First-principles data

orthorhombic Cu4Ag5 (Fmm2, #42) by HSE12 → calculated energy band gap 0.00 eV
tetragonal NiCuLaGe2 (P4/nmm, #129), (100)-oriented surface, 4.2 Å slab by vdW-DF2 → calculated energy band gap 0.00 eV
monoclinic Cd2Ge2PBiAs2 (C2, #5) by LDA → calculated energy band gap 0.00 eV
monoclinic Ni2Se3S (C2/m, #12), sheet, number of layers: 1 by HSE06+D3(BJ) → calculated energy band gap 0.43 eV
tetragonal Zn2Au2PtPd3 (I4mm, #107) by HSE06 → calculated energy band gap 0.00 eV
monoclinic Al2Au8Y (C2/m, #12), (110)-oriented surface, 8.1 Å slab by HSE06 → calculated energy band gap 0.00 eV
monoclinic KO3I (P21/m, #11) by HSE06@PBE → calculated energy band gap 4.11 eV; vs lab value: KO3I (P1): optical gap 4.02 eV (single crystal, 298 K, optical absorption edge)
rhombohedral Cd4MgS2Te3 (R3m, #160), (11-20)-oriented surface, 8.8 Å slab by GGA-PBEsol → calculated energy band gap 1.52 eV
rhombohedral SnPbSe2 (R3m, #160), sheet, 3-layer by r2SCAN+rVV10 → calculated energy band gap 0.00 eV
monoclinic NbTeSeI2 (C2/m, #12) by HSE06+D3 → calculated energy band gap 1.36 eV
tetragonal Y2Ge3N4O3 (P-421m, #113), (100)-oriented surface, 11.7 Å slab by HSEsol → calculated energy band gap 3.30 eV
VW2 (I4/mmm) by HSE06 → calculated energy band gap 0.00 eV